formula  symmetry  case  functional  remark  result
bare (0001) face of cobalt  -  3-hexyne adsorbed, surface cell area 0.84 nm², p = 10 Pa  transition-state theory on r2SCAN+rVV10  -  log10 of the equilibrium fractional coverage by the intact molecule, ignoring reactions (250 °C) 0.0
gaseous TaCl4(CO)  -  name: carbonyltetrachlorotantalum  ωB97M-V//ωB97X-D3(BJ)  not checked against measurements  adiabatic electron affinity 2.74 eV
free-standing (011) slab of polar orthorhombic (Pca21) ZrO$_{2}$ with 4 cation layers  -  P ∥ c, 3 H$_{2}$O(ads) per face and 1 H⁺ transferred (+ face → − face) per 38 Å² cell  LDA on r2SCAN+rVV10 geometries  not checked against measurements  surface energy (mean of both faces, relative to the crystal and free H2O at 0 K) -0.51 J/m2; energy relative to the bulk monoclinic (P21/c) phase and free H2O at 0 K -258.4 meV per cation; energy of the crystal that it was cut from relative to the bulk monoclinic (P21/c) phase 40.1 meV per cation
interstitial O near the a-HfO$_{2}$/a-In$_{3}$GaZn$_{2}$O$_{8}$ interface  -  1.8 Å into the amorphous In3GaZn2O8 from interface 1, bonded to 1 Hf + 1 In + 1 O at charge +2, bonded to 2 Hf + 1 Zn at charge -2  hybrid DFT (HSE06)  one site in one model; the glass itself may hold the carrier; its depth differs with its charge; this method missed its lab check  transition level above valence band of amorphous In3GaZn2O8 (+1/0) 0.26 eV; transition level below conduction band of amorphous In3GaZn2O8 (+1/0) 2.01 eV; transition level above valence band of amorphous HfO2 (+1/0) 0.60 eV; transition level below conduction band of amorphous HfO2 (+1/0) 4.96 eV; transition level above valence band of amorphous In3GaZn2O8 (0/-2) 1.63 eV; transition level below conduction band of amorphous In3GaZn2O8 (0/-2) 0.64 eV
gaseous cyclohexanone⁺  -  doublet, cation of: cyclohexanone  ωB97X-D3(BJ)  -  lowest Hirshfeld spin population on one CH2 group 0.00; highest Hirshfeld spin population on one CH2 group 0.13
AlN (wurtzite), Be content 12.5% and Ti content 12.5% of cation sites  -  unstressed, disorder represented by a single Al$_{36}$Be$_{6}$Ti$_{6}$N$_{48}$ quasirandom cell  r2SCAN+rVV10  -  static permittivity perpendicular to c (at fixed strain) 9.50; static permittivity along c (at fixed strain) 12.89
gaseous BCl3(thf)  -  name: trichloro(tetrahydrofuran)boron  ωB97X-D3(BJ)  -  zero-point energy 3.516 eV
antipolar HfO$_{2}$ (orthorhombic, Pbca, No. 61) with an overall Zr cation-site occupancy of 50% and dopants filling consecutive cation planes in sequence parallel to the polar phase's ac plane  -  Hf$_{16}$Zr$_{16}$O$_{64}$ cell at its equilibrium lattice parameters  DFT (LDA)  not checked against measurements  energy relative to the polar Pca21 phase -15.7 meV per formula unit
Ni2Al3  P-3m1  (0001) surface, outer planes as cut: Al/Al/Ni/Al at depths of 0.0/1.4/2.5/3.2 Å, axes: 4.0 × 4.0 × 4.9 Å  rev-vdW-DF2  not checked against measurements  work function 4.54 eV
bare (110) face of molybdenum  -  benzotriazole adsorbed, A = 1.12 nm² per cell  transition-state theory on optB88-vdW//r2SCAN+rVV10  not checked against measurements  Arrhenius activation energy of molecular desorption (250 °C) 3.54 eV; log10 of the rate constant of molecular desorption in s⁻¹ (150 °C) -22.7; log10 of the rate constant of molecular desorption in s⁻¹ (250 °C) -14.6; log10 of the rate constant of molecular desorption in s⁻¹ (350 °C) -9.2; log10 of the rate constant of molecular desorption in s⁻¹ (450 °C) -5.3
amorphous In2O3  -  O atom (bonded to 4 In; 3.97 Å from the defect) at interstitial H (charge -1; as H on metal; nearest metals In at 1.9 Å, In at 2.0 Å, In at 2.9 Å, In at 3.1 Å and In at 3.1 Å)  HSE06 on r2SCAN geometries  such values missed their lab check; a learned potential made the glass; usually not the lowest form at this charge  quadrupole coupling C_Q of ¹⁷O -1.77 MHz
alpha-trisilicon tetranitride  -  Sr$_{\mathrm{Si}}$, 6c Wyckoff site, 4 N neighbors, mean distance 1.74 Å  DD-RSH-CAM  this charge state isn't settled  distance from the Sr atom to its nearest neighbour, N (charge 0) 2.38 Å; displacement of the Sr atom from the lattice site (charge 0) 2.17 Å; distance from the Sr atom to its nearest neighbour, N (charge -1) 2.40 Å; displacement of the Sr atom from the lattice site (charge -1) 2.19 Å; distance from the Sr atom to its nearest neighbour, N (charge -2) 2.37 Å; displacement of the Sr atom from the lattice site (charge -2) 2.21 Å
Cu monomer on monolayer WSe$_{2}$  -  adsorption only, no surface reaction  DFT-PBEsol  the same calculation in r2SCAN+rVV10 missed its lab check  binding energy against the free atom (positive if bound) 1.38 eV
gallium zinc oxide (amorphous, 1 Ga per 1 Zn)  -  O atom (bonded to 2 Ga and 2 Zn; 3.54 Å from the defect) at interstitial H (charge +1; as a hydroxyl; nearest metals Ga at 2.4 Å, Ga at 2.5 Å, Ga at 2.5 Å, Zn at 2.6 Å and Zn at 2.7 Å)  LAK on r2SCAN geometries  such values missed their lab check; a learned potential made the glass  quadrupole coupling C_Q of ¹⁷O -2.98 MHz
Ta(CH$_{3}$O)$_{5}$(ads) on Al$_{3}$Ta(110) with Al termination  -  -  detailed balance with unit sticking on RPBE//rev-vdW-DF2  the same calculation in rev-vdW-DF2 missed its lab check on binding energies; some starts fell apart, so it may be short-lived  log10 of the desorption rate constant in s⁻¹ (200 °C) 6.7; log10 of the desorption rate constant in s⁻¹ (300 °C) 9.0; log10 of the desorption rate constant in s⁻¹ (400 °C) 10.7
amorphous phase of In-Ga-Zn-O with 3:1:2 cation stoichiometry  -  O atom (bonded to 1 In, 1 Ga and 2 Zn; 3.91 Å from the defect) at an O vacancy holding two H (charge 0; as two H on metals; the missing O was bonded to 4 In; nearest metals In at 1.9 Å, In at 2.2 Å, In at 2.4 Å, In at 2.4 Å and Ga at 3.4 Å)  DFT (r2SCAN)  such values missed their lab check; a learned potential made the glass  quadrupole coupling C_Q of ¹⁷O -2.55 MHz; field-gradient asymmetry η 0.09
amorphous In-Ga-Zn oxide (In:Ga:Zn = 4:1:1)  -  O atom (bonded to 2 Ga and 1 Zn; to 1 In, 2 Ga and 1 Zn without the defect; 3.73 Å from the defect) at an O vacancy (charge 0; the missing O was bonded to 2 In and 1 Ga; nearest metals In at 1.6 Å, In at 1.8 Å, Ga at 2.8 Å, In at 3.2 Å and In at 3.9 Å)  HSE06 on r2SCAN geometries  such values missed their lab check; a learned potential made the glass; includes a lasting rearrangement of the glass  quadrupole coupling C_Q of ¹⁷O 4.87 MHz
amorphous phase of In-Ga-Zn-O with 1:1:4 cation stoichiometry  -  In atom (neighbours O at 2.08, 2.10, 2.14, 2.18 and 2.41 Å; nearest metal Zn at 3.23 Å; 2.12 Å from the defect) at an O vacancy (charge +2; the missing O was bonded to 1 In, 1 Ga and 1 Zn; nearest metals Ga at 1.9 Å, In at 2.1 Å, Zn at 2.3 Å, Zn at 3.2 Å and Zn at 3.3 Å)  DFT (r2SCAN)  such values missed their lab check, which had only other elements; a learned potential made the glass; includes a lasting rearrangement of the glass  quadrupole coupling C_Q of ¹¹⁵In -187 MHz; field-gradient asymmetry η 0.65
appearance of N⁺ from gaseous CH$_{2}$FCN under electron impact (co-products: CH$_{2}$FC + 2 e⁻)  -  parent molecule: fluoroacetonitrile  PBE0-D3(BJ)//ωB97X-D3(BJ)  -  thermochemical threshold energy at 0 K 23.58 eV
W(O)H₂ + O channel of gas-phase WO₂H₂ dissociation  -  -  ωB97M-V//ωB97X-D3(BJ)  not checked against measurements  bond dissociation energy at 0 K 7.30 eV
hydrogen interstitial (H_i) in amorphous In-Ga oxide with In:Ga = 3:1  -  E$_{F}$ − E$_{CBM}$ = 0, Δμ = 0 with respect to ½H$_{2}$  DFT (r2SCAN)  a learned potential made the glass; not checked against measurements  standard deviation over sites of the formation energy (charge +1) 0.18 eV
one Ag-for-Si substitution 0.5 Å deep in tetragonal WSi$_{2}$(112) with Si termination  -  -  rev-vdW-DF2  -  height of Ag above the clean surface's top atoms 0.10 Å; displacement of Ag from the lattice site 0.62 Å; distance from Ag to the nearest Si 2.57 Å; distance from Ag to the nearest W 2.89 Å; Bader charge of Ag -0.18 e; largest displacement of a host atom 0.16 Å
cubic aluminium arsenide  -  F$_{\mathrm{As}}$, charge q = 0, off-site relaxation of F, quasi-interstitial beside the vacant site  PBEsol (partly with r2SCAN force constants) + T-matrix and Boltzmann transport  the same calculation in r2SCAN missed its lab check  threshold defect concentration (lowering the lattice thermal conductivity at 300 K by 10%) 3e+18 cm⁻³; threshold defect concentration (lowering the lattice thermal conductivity at 300 K by 50%) 3.9e+19 cm⁻³
wz-ZnO  -  (0001) film with ε$_{xx}$ = ε$_{yy}$ = -1% in the film plane, single domain  DFT (r2SCAN)  not checked against measurements; may be wrong, to judge by measurements  piezoelectric constant d33,f of a clamped film (along its normal) 4.74 pm/V